| Compound | Symmetry | Case | Functional | Remark | Average electron effective mass [m0] |
|---|---|---|---|---|---|
| ordered Sn0.8Ge0.2S0.8Se1.2 | P3m1 | - | r2SCAN | doubtful: the gap is so narrow that the bands may be inverted | 0.53 |
| C14H18Au2Cl4N2 | C2/m | under biaxial strain of +1.5% in the (001) plane | r²SCAN+D3(BJ) | doubtful | 1.49 |
| montroydite (HgO) | - | -2.4% axial strain in the [010] direction | r²SCAN+D4 | - | 1.34 |
| RbSrSb | P6_3/mmc | - | r2SCAN | - | 0.40 |
| AsS | C2/c | at 4.5 GPa | LDA | doubtful | 0.37 |
| GaB4N3P2 | R3m | - | r2SCAN | - | 0.45 |
| PbTiO3 | Amm2 | - | PBEsol | - | 0.82 |
| K3AsS4 | I-43m | - | HSE06 | - | 0.76 |